When an ordered monolayer of the phosphonic acid C6H7O3P (R-PO(OH)2 → RPO3H* + ½ H2, R = phenyl) on clean copper (111) surface is calculated with rev-vdW-DF2 (remark: not checked against measurements; a small difference, which magnifies errors), the reaction energy per added molecule (on going from 3.64 to 4.55 per nm², negative if favourable) is -1.7 eV and the reaction energy per added molecule (on going from 4.55 to 5.21 per nm², negative if favourable) is 2.0 eV.
When the reaction SiMe3Cl → C3H8ClSi* + H* (by C-H scission; SiMe3Cl = chlorotrimethylsilane) on pristine W(110) (1.13 nm² periodic slab, gas held at 10 Pa) is calculated with transition-state theory on r²SCAN+rVV10 (remark: this method missed its lab check on sticking probabilities; assumes that the H is carried off; with estimated vibrations), the log10 of the net rate per site in s⁻¹, ignoring competing reactions (150 °C) is 3.9, the log10 of the net rate per site in s⁻¹, ignoring competing reactions (250 °C) is 3.3, the log10 of the net rate per site in s⁻¹, ignoring competing reactions (350 °C) is 2.9 and the log10 of the net rate per site in s⁻¹, ignoring competing reactions (450 °C) is 2.6.
When an O atom (bonded to 1 In and 2 Ga at 1.80 to 2.19 Å) in In-Ga-Zn oxide (amorphous, 2:2:1 metal atomic ratio) (melt-quench model no. 5, without defects) is calculated with DFT-r2SCAN (remark: such values missed their lab check; a learned potential made the glass), the quadrupole coupling C_Q of ¹⁷O is 5.11 MHz and the field-gradient asymmetry η is 0.64.
We ran r²SCAN+rVV10 on Cl2 on TiN(111) with θ(O) = 1 ML in the next N lattice positions and θ(H) = 1/3 ML on top of the O (molecularly adsorbed at 1.08 per nm²) (remark: not checked against measurements; an idealized termination; at best metastable, as a reacted form is lower in r2SCAN+rVV10) and found that its adsorption energy (negative if bound) is -0.49 eV.
We ran r²SCAN+rVV10 on a neutral Sn atom on Si's site in H-covered 4H-SiC(0001) (0.98 nm² supercell) and found that its Bader charge of the Sn atom (in the top atomic layer) is 1.55 e, its Bader charge of the Sn atom (in the third atomic layer) is 1.61 e and its Bader charge of the Sn atom (in the fifth atomic layer) is 1.60 e.
We ran DFT-r2SCAN on a Si3≡C• dangling bond near the SiO2/4H-SiC polar-face interfaces, model 4 (0.8 Å into the 4H-SiC from interface 2, the C face, (000-1), of 4H-SiC against SiO2, total charge 0, reaction: C• + H2 → C-H + H) (remark: one path at one site in one model; the same calculation in HSE06 missed its lab check) and found that its energy of the initial state relative to the neutral dangling bond alone and H2 in the gas is 0.19 eV, its energy of the transition state relative to the neutral dangling bond alone and H2 in the gas is 0.60 eV, its energy of the final state relative to the neutral dangling bond alone and H2 in the gas is 0.30 eV and its reaction energy from separated reactants to separated products is 0.29 eV.
When the reaction SiHCl3* → SiCl3* + H* on Ni(111) is calculated with RPBE//rev-vdW-DF2 (remark: the path may rise further; it probably has a faster way to split; only an estimate, as no saddle converged; further bonds break past the saddle; the top lies below the separated reactants or products), the energy of the transition state relative to the gas-phase reactant is 0.18 eV.
When tetragonal Ta3Be2 [#127] is calculated with DFT-r2SCAN (remark: not checked against measurements), the squared Drude plasma energy (along a) is 17.5 eV² and the squared Drude plasma energy (along c) is 33.5 eV².
We ran PBEsol on r²SCAN+rVV10 geometries on a shorted capacitor of wurtzite Al0.67Sc0.33N (0001) between Al(111) electrodes (8 cation planes thick, ordered alloy with zigzag chains of the rarer cation, fcc Al strained to fit the film, abrupt single-domain model, with 2/3 N added for each outermost cation at its top interface, at the top electrode) (remark: the same calculation in r2SCAN+rVV10 missed its lab check; an electrode reconstructed; includes any change in the interface's bonding) and found that its change in the electron barrier on polarization switching (pointing away from the electrode minus toward it) is -0.01 eV.
When MoBr4* on tetragonal MoSi2(110) (Mo/Si termination) is calculated with RPBE//rev-vdW-DF2 (remark: the same calculation in rev-vdW-DF2 missed its lab check), the adsorption energy (negative if bound) is -3.37 eV and the formation energy (against Mo(s), HBr(g) and H2(g)) is -4.41 eV.
When the band of the symmetric Mo-Cl stretch of Cl bonded to Mo (one mode per cell) at the reacting site before the step N-MoCl4* + NH3 → N-MoCl3(NH2)* + HCl (earlier: MoCl5 binds at N-H and loses Cl as HCl; one surface proton had also moved) on β-Si3N4(0001) with 6.0 NH2 and 6.0 NH per nm² (1.5 nm² cell) is calculated with DFT-PBEsol (remark: not checked against measurements; less sure, as it couples to atoms that were held), the infrared intensity (per cell, field normal to the surface) is 10 km/mol.
We ran HSE06 on r²SCAN geometries on an O atom (bonded to 2 In and 1 Zn; 3.45 Å from the defect) at an O vacancy holding one H (charge -1; as H on metal; the missing O was bonded to 1 In and 3 Zn; nearest metals In at 1.6 Å, In at 1.8 Å, Zn at 2.0 Å, Zn at 3.6 Å and In at 3.9 Å) in a-InGaZnO4 obtained at a quenching rate of 270 K ps⁻¹ (remark: such values missed their lab check; a learned potential made the glass; metals trap two of the electrons, and in HSE06 such forms are almost never as stable as charge +1; includes a lasting rearrangement of the glass) and found that its quadrupole coupling C_Q of ¹⁷O is 3.80 MHz.
We ran ωB97M-V//ωB97X-D3(BJ) on the gas-phase dissociation MoMe(CO)2⁺ → MoMe(CO) + CO⁺ (remark: not checked against measurements) and found that its dissociation energy at 0 K is 8.70 eV.
We ran r²SCAN+rVV10 on the reaction O-[C3H9Si]* + MoO2Cl2 → O-MoOCl2(O[C3H9Si])* at a full inhibitor layer of (dimethylamino)trimethylsilane (bound by SiMe3(NMe2) + H* → SiC3H9* + C2H7N; 2.5 per nm²), less one molecule per cell, on (101)-oriented α-cristobalite SiO2 with single ≡Si–OH groups at a surface concentration of 4.9 nm⁻² (surface cell area 1.63 nm²) and found that its reacting Si-O distance at the transition state (shorter of two) is 1.92 Å, its reacting Si-O distance at the transition state (longer of two) is 2.08 Å and its reacting Mo-O distance at the transition state is 2.23 Å.
When the gas-phase EI fragmentation GaOF + e⁻ → [GaO]⁺ + F + 2e⁻ is calculated with r²SCAN-D4//ωB97X-D3(BJ) (remark: not checked against measurements), the thermochemical threshold energy at 0 K is 14.59 eV.
When a surface Ru atom (bonded to 9 Ru, and to N of the adsorbate; 0.2 Å above the adsorbate-free surface's top heavy atom; one of 3 alike) beside intact adsorbed HfCp(NMe2)3 on bare Ru(0001) surface (adsorption density 0.99 nm⁻²) is calculated with r²SCAN ΔSCF on r²SCAN+rVV10 geometries (remark: its lab check passed, but had no case like this), the core-level Ru 3d5/2 binding energy (from the Fermi level, calibrated to one measured line) is 279.80 eV, the core-level Ru 3d5/2 binding-energy shift (relative to the substrate's own line) is -0.19 eV, the initial-state part of the Ru 3d5/2 shift (relative to the substrate's own line) is -0.19 eV and the final-state (screening) part of the Ru 3d5/2 shift (relative to the substrate's own line) is 0.00 eV.
We ran rev-vdW-DF2 on SiH adsorbed on Ni-terminated δ-Ni2Si(100) (axes b < a < c) (remark: this method missed its lab check) and found that its formation energy (against SiH4(g) and H2(g)) is -0.93 eV.
We ran DFT-r2SCAN on polar orthorhombic (Pca21) ZrO2 with Ta on 3.12% of the cation sites and N on 1.56% of the anion sites (stress-free, one quasi-random Zr31TaO63N cell, single domain, axis 1 the long one and 3 along the polarization as counted from fluorite) (remark: not checked against measurements) and found that its elastic constant C11 is 351 GPa, its elastic constant C22 is 389 GPa, its elastic constant C33 is 385 GPa, its elastic constant C23 is 127 GPa, its elastic constant C13 is 101 GPa and its elastic constant C12 is 133 GPa.
We ran DFT-r2SCAN on the recoil ejection of F from the surface of (OH + H)/Si(100)-(2×1) (one pair per dimer, all OH on one side of the row, then OH → F at 2.5 nm⁻²) (F atom 0.60 Å below the topmost atom, with 1 F-Si bond to the surface, recoil along the outward surface normal, 1.18 nm² cell, 0 K) (remark: Bader's method divides the host's own bonds unreliably) and found that its mean Bader charge of the Si bonded to it (before the kick) is 0.77 e.
We ran r²SCAN+rVV10 on the reaction YH* + F* + SiH4(g) → YH2* + SiH3F(g) at a top Y atom (originally bonded to 8 F) on YF3 (010) (1.66 nm² supercell) (remark: not checked against measurements) and found that its reaction energy of the ligand's uptake is 1.30 eV.
When hexagonal LaCu2 [#191] is calculated with RPBE (remark: not checked against measurements), the ballistic conductance per area (across the (0001) plane) is 0.474 ×10¹⁵ S/m², the ballistic conductance per area (across the (10-10) plane) is 0.669 ×10¹⁵ S/m², the ballistic conductance per area (across the (11-20) plane) is 0.694 ×10¹⁵ S/m², the ballistic conductance per area (across the (10-11) plane) is 0.620 ×10¹⁵ S/m² and the ballistic conductance per area (mean over all planes) is 0.637 ×10¹⁵ S/m².
We ran HSE06 (partly with r²SCAN force constants) + T-matrix and Boltzmann transport on C substituting for Sb in cubic AlSb [#216] (N_defect = 1e20 cm^-3, charge state -1, free-carrier scattering omitted) (remark: the same calculation in r2SCAN missed its lab check on dopants that give free carriers; the defect's scattering is probably a little low) and found that its lattice thermal conductivity at 300 K (with only the defect's force-constant change) is 32.9 W/(m K).
We ran RPBE-D3//r²SCAN+rVV10 on AlMe3 adsorbed on fluorinated monoclinic HfO2(-111), with 18.3 F per nm² (coverage 0.76 per nm², intact) (remark: not checked against measurements; partly dissociated, with a bond stretched by over 18%; counts from the monomer, though the vapour can be largely dimers; the surface is metastable, as it has a lower form; at best metastable, as a reacted form is lower in r2SCAN+rVV10; a bond of the surface opens) and found that its adsorption energy (negative if bound) is -0.40 eV.
We ran r²SCAN+rVV10 on an F atom (in F5Mo; bonded to Mo, and to Co of the surface; F-Mo 2.04 Å, F-surface Co 2.02 Å; one of 2 alike) of reacted MoF6 (split into F5Mo (on Co) and F (on Co)) on bare Co(0001) (coverage 1.19 per nm²) (remark: other products may be lower) and found that its height above the adsorbate-free surface's top heavy atom is 2.1 Å.